- CH2 adsorbed on Mo(110) precovered with 1.1 PhMe per nm², 1.75 nm² cell: rev-vdW-DF2 shortest bond from adsorbate C to surface Mo 2.20 Å, shortest bond from adsorbate H to surface Mo 2.01 Å, longest C-H bond length within the adsorbate 1.16 Å